orthorhombic SnPtSe4 in No. 74 | GGA-PBEsol | calculated energy gap 0.21 eV
Ag3AuSn2 in P-3m1 | HISS | calculated energy gap 0.00 eV